According to PBEsol on HSE06 geometries, Nb on Zr's site next to interstitial O in monoclinic ZrO2 [P21/c] (charge -2, spin 1/2, about C1 symmetry, nucleus: Zr with 7 O at 2.05 to 2.38 Å, 3.42 Å from the atom with the most spin) (remark: not checked against measurements) has a quadrupole coupling eQVzz/h of ⁹¹Zr of -31.3 MHz.